DFT results

PBE+D3(BJ) predicts that H2CdO2 in P-3m1 has a static dielectric constant ε_0 of 8.0.
DFT-PBE gives TaHfCo4Ge4 in Cmmm an enthalpy of formation of -0.23 eV atom⁻¹.